HSE06 predicts that a sheet of LuCl3 has a valence band maximum below the vacuum level of 9.36 eV.
optB86b-vdW gives a nanosheet of tin lead oxide (Sn$_{3}$PbO$_{4}$) (+1.6% in-plane uniaxial strain perpendicular to the shortest lattice vector, other dimensions fixed) (remark: doubtful) a valence band maximum below the vacuum level of 5.52 eV.
HSE06 predicts that a nanosheet of InSbSeTe$_{2}$ has a valence band maximum below the vacuum level of 5.31 eV.
GGA-PBEsol gives a nanosheet of hafnium oxide (HfO$_{2}$) (+1.2% equibiaxial in-plane strain) a valence band maximum below the vacuum level of 7.83 eV.
HSEsol predicts that a sheet of AgBiPCl (remark: doubtful) has a valence band maximum below the vacuum level of 4.53 eV.
r²SCAN predicts that a nanosheet of tin sulfide (SnS$_{2}$) has a valence band maximum below the vacuum level of 7.12 eV.
GGA-PBE predicts that a sheet of BiGaSe2Te (on the lattice of BiSbSe2Te) (remark: doubtful) has a valence band maximum below the vacuum level of 5.94 eV.
LDA gives a nanosheet of BiSbSnTe$_{4}$ (uniaxial strain of +2% in the sheet plane, transverse to the shortest primitive vector) a valence band maximum below the vacuum level of 5.30 eV.
GGA-PBE gives a nanosheet of In$_{8}$SSe$_{3}$Te$_{4}$ (remark: doubtful) a valence band maximum below the vacuum level of 5.39 eV.
PW91 predicts that a nanosheet of Ga$_{2}$In$_{2}$SSe$_{3}$ (remark: doubtful) has a valence band maximum below the vacuum level of 6.17 eV.
GGA-PBE gives a sheet of CrI3 (+1.5% biaxial strain in its plane) a valence band maximum below the vacuum level of 5.51 eV.
GGA-PBEsol gives a nanosheet of mercury zinc bromide (HgZnBr$_{4}$) a valence band maximum below the vacuum level of 6.76 eV.
GGA-PBE gives a nanosheet of GeSSb$_{2}$Te$_{3}$ (uniaxial strain of +1.5% in the sheet plane, transverse to the shortest primitive vector) (remark: doubtful) a valence band maximum below the vacuum level of 4.98 eV.
GGA-PBEsol predicts that a sheet of InSbSe3 (on the lattice of BiSbSe3) (remark: doubtful) has a valence band maximum below the vacuum level of 5.46 eV.
GGA-PBE gives a sheet of Ga3As3H2 (remark: doubtful) a valence band maximum below the vacuum level of 3.69 eV.
HSE06@PBE predicts that a nanosheet of Bi$_{5}$SbTe$_{9}$ has a valence band maximum below the vacuum level of 5.60 eV.
GGA-PBEsol predicts that a nanosheet of thallium iodide (TlI) (+1.5% equibiaxial in-plane strain) has a valence band maximum below the vacuum level of 5.26 eV.
HSE06@PBE gives a sheet of SnSe a valence band maximum below the vacuum level of 4.30 eV.
GGA-PBE predicts that a sheet of Sb2Te2Se has a valence band maximum below the vacuum level of 4.94 eV.
HSE06 predicts that a nanosheet of tin sulfide (SnS) (uniaxial Δa/a$_{0}$ = +0.8%, with a the shortest lattice vector) has a valence band maximum below the vacuum level of 4.77 eV.
GGA-PBEsol predicts that a nanosheet of bismuth selenide (Bi$_{2}$Se$_{3}$) has a valence band maximum below the vacuum level of 5.92 eV.
GGA-PBE predicts that a nanosheet of indium chloride (InCl) has a valence band maximum below the vacuum level of 5.23 eV.
revPBE predicts that a nanosheet of molybdenum oxide (MoO$_{3}$) has a valence band maximum below the vacuum level of 8.43 eV.
HSE06@PBE gives a nanosheet of GeSb$_{2}$Te$_{4}$ (remark: doubtful: the step to a band edge, which was taken from another method's bands, may not hold here) a valence band maximum below the vacuum level of 5.04 eV.
GGA-PBE gives a sheet of InGaSSe (-1.5% biaxial strain in its plane) a valence band maximum below the vacuum level of 5.81 eV.
optB88-vdW gives a sheet of WMoSe3Te (remark: doubtful) a valence band maximum below the vacuum level of 5.70 eV.
LDA gives a nanosheet of zinc tungsten oxide (ZnWO$_{4}$) (+2% equibiaxial in-plane strain) a valence band maximum below the vacuum level of 7.93 eV.
PBE+D3(BJ) predicts that a nanosheet of indium gallium oxide (InGaO$_{2}$) (remark: doubtful) has a valence band maximum below the vacuum level of 7.44 eV.
r²SCAN gives a sheet of MoSSe a valence band maximum below the vacuum level of 5.82 eV.
LDA gives a nanosheet of HfSSe (uniaxial Δa/a$_{0}$ = +1.6%, with a the shortest lattice vector) a valence band maximum below the vacuum level of 5.99 eV.
r²SCAN predicts that a nanosheet of thallium oxide (Tl$_{2}$O) has a valence band maximum below the vacuum level of 5.01 eV.
GGA-PBEsol predicts that a nanosheet of Sb$_{2}$Se$_{3}$ (uniaxial Δa/a$_{0}$ = +1%, with a the shortest lattice vector) has a valence band maximum below the vacuum level of 5.21 eV.